Calculated properties

gaseous MoO2Cl2(NMe3), name: dichlorodioxo(trimethylamine)molybdenum by ωB97M-V//ωB97X-D3(BJ) => Mo 4d share of the extra electron's orbital in the relaxed anion 62 %, O 2p share of the extra electron's orbital in the relaxed anion 20 %, Cl 3p share of the extra electron's orbital in the relaxed anion 12 %, share of the extra electron's orbital in the relaxed anion that lies outside the free atoms' occupied shells 5 %, root-mean-square radius of the extra electron's orbital in the relaxed anion 1.6 Å
gas-phase dissociation AlH2(OtBu) → AlH2 + OtBu by r2SCAN-D4//ωB97X-D3(BJ) (remark: not checked against measurements) => bond dissociation energy at 0 K 4.74 eV
amorphous Al₂O₃ with 7.2×10¹⁴ OH/cm², reaction C4H12NOSi* + H2O → C4H13NOSi + OH* at a full inhibitor layer of bis(dimethylamino)dimethylsilane (bound by SiMe2(NMe2)2 + H* → SiC4H12N* + C2H7N; 1.8 per nm²), 1.11 nm² supercell, gas pressure 10 Pa by transition-state theory on ωB97M-V//r2SCAN+rVV10 (remark: r2SCAN+rVV10 missed its lab check on layers' densities and losses; one patch of a glass that a learned potential made; the slab has a lower form) => Arrhenius activation energy of the reaction from the adsorbed state (250 °C) 1.19 eV, log10 of the rate constant of the reaction from the adsorbed state in s⁻¹ (250 °C) 1.5, log10 of the reverse rate constant in s⁻¹ (250 °C) 12.1, log10 of the reaction probability per collision (250 °C) -8.2
tetragonal ScAg₂ (I4/mmm, #139), r2SCAN-relaxed structure by LAK => mean Fermi velocity 6.60 ×10⁵ m/s
bond-breaking step that turns adsorbed CH₃CH₂CH₂CH₃ into adsorbed CH₃CH₂CH₂CH₂ plus hydrogen adatom on Al/Ir-terminated IrAl(110) by harmonic transition-state theory on r2SCAN+rVV10//rev-vdW-DF2 (remark: the same calculation in rev-vdW-DF2 missed its lab check on barriers) => log10 of the forward rate constant in s⁻¹ (200 °C) 7.3, log10 of the forward rate constant in s⁻¹ (300 °C) 8.1, log10 of the forward rate constant in s⁻¹ (400 °C) 8.7, log10 of the backward rate constant in s⁻¹ (300 °C, per site at unit coverages) 5.9, log10 of the reaction probability per collision from the gas (300 °C) -3.3
a single Ir adatom on Ir(111) with Zr in a quarter of its top layer by transition-state theory on PBEsol with r2SCAN+rVV10's prefactor (remark: not checked against measurements; functionals disagree on its spin; the added element's arrangement is assumed) => rate per path of hopping in the easiest direction (25 °C) 0.011 s⁻¹, rate per path of hopping in the easiest direction (100 °C) 7.6 s⁻¹, rate per path of hopping in the easiest direction (250 °C) 13000 s⁻¹, rate per path of hopping in the easiest direction (400 °C) 840000 s⁻¹
the (20-25) twin boundary in WC-type MoP by r2SCAN (remark: not checked against measurements; a lower structure may exist; may depend on the cell's size) => work of separation 3.41 J/m²
amorphous phase of InGaZnO₄ (3 K/ps quench), O atom (bonded to 1 Ga and 3 Zn; 2.92 Å from the defect) at interstitial H (charge +1; as a hydroxyl; nearest metals Ga at 2.5 Å, Zn at 2.7 Å, Zn at 2.7 Å, In at 2.8 Å and Zn at 2.8 Å) by LAK on r2SCAN geometries (remark: such values missed their lab check; a learned potential made the glass) => quadrupole coupling C_Q of ¹⁷O 2.49 MHz
monoclinic HfO₂ (P2₁/c, #14), Hf monovacancy, charge +1, spin 1/2, about C1 symmetry, nucleus: O with 2 O at 1.41 to 1.43 Å and 1 Hf at 2.68 Å, part of the defect, 3.16 Å from the atom with the most spin by r2SCAN on HSE06 geometries (remark: a lower, rearranged state exists; the state is in doubt; in a test radical the isotropic part was over 25% off the all-electron value) => isotropic ¹⁷O hyperfine coupling a -3.92 MHz, axial ¹⁷O hyperfine coupling b (A∥ = a + 2b) -1.09 MHz
gas-phase dissociation ZrCl3(OtBu) → ZrCl3 + OtBu by B2GP-PLYP-D3(BJ)//ωB97X-D3(BJ) (remark: not checked against measurements) => bond dissociation energy at 0 K 5.34 eV
unsupported 6-cation-layer ZrO₂ (101) slab cleaved from the tetragonal P42/nmc phase, indexed on a 3.6 × 3.6 × 5.2 Å cell, bare, doped with 1 La for Zr and 1 interstitial H per 45 Å² cell, dopants in the middle layers by one-shot HSE06 on r2SCAN+rVV10 orbitals and geometries (remark: not checked against measurements) => solution energy (taking up hexagonal La2O3 and H2O and giving off monoclinic ZrO2) 0.276 eV per La
beta-Ga2O3 (C2/m), Nb on Ga's site, octahedral Ga site, charge +2, no free-carrier scattering, 1e20 defects/cm³, 300 K, relaxation-time approximation by PBEsol (partly with r2SCAN force constants) + T-matrix and Boltzmann transport (remark: the same calculation in r2SCAN missed its lab check on dopants that give free carriers; the defect's scattering is probably a little low) => phonon frequency (below which 50% of the heat is carried) 2.0 THz, phonon mean free path (below which 50% of the heat is carried) 74 nm
YNiIn2 (Cmcm), r2SCAN structure, axes a < c < b by PBEsol + Boltzmann transport with a constant mean free path (remark: the same calculation in r2SCAN missed its lab check) => ordinary weak-field Hall coefficient at 295 K (negative if electron-like) (field along a) 2.76 ×10⁻¹⁰ m³/C, ordinary weak-field Hall coefficient at 295 K (negative if electron-like) (field along b) 5.17 ×10⁻¹⁰ m³/C, ordinary weak-field Hall coefficient at 295 K (negative if electron-like) (field along c) 3.09 ×10⁻¹⁰ m³/C, ordinary weak-field Hall coefficient at 295 K (negative if electron-like) (averaged over directions) 3.67 ×10⁻¹⁰ m³/C
4H-SiC (P63mc), Ge on Si's site next to a vacancy of C, 4H polytype, charge -1, spin 1/2, on the hexagonal site of C and the hexagonal site of Si, about C1 symmetry, nucleus: C with 4 Si at 1.88 to 1.91 Å, 1.91 Å from the atom with the most spin by PBEsol on HSE06 geometries => isotropic ¹³C hyperfine coupling a 42.7 MHz, axial ¹³C hyperfine coupling b (A∥ = a + 2b) 4.39 MHz, net spin on the atom (in its Voronoi cell) 0.057 electrons
Ge(001)-(2×1) with no spectator adsorbates around the reaction site, reaction Br* + H* → HBr(g) (recombinative desorption) at neighbouring atoms of two dimers in one row (Ge-Br and Ge-H), surface cell area 2.56 nm² by HSE06-D3(BJ)//r2SCAN+rVV10 (remark: not checked against measurements) => reaction energy (to the separated products) 1.94 eV
o-Hf₀.₂₅Zr₀.₇₅O₂ (Pca2₁, polar) with 6.25% of O sites vacant and uncompensated, zero pressure, one Zr₂₄Hf₈O₆₀ SQS by PBEsol (remark: not checked against measurements) => lattice constant a 5.242 Å, lattice constant b 5.045 Å, lattice constant c 5.032 Å